First-principles data

## NASICON-type SrTi₄(PO₄)₆
DFT-r2SCAN results
bulk elastic modulus: 68 GPa

## BiRh2Se2 (space group P21/m)
DFT-r2SCAN results
absorption cross section per unit volume of a small sphere in water from 400 to 700 nm: 15 μm²/μm³
absorption cross section per unit volume of a small sphere in water from 700 to 1350 nm: 5.1 μm²/μm³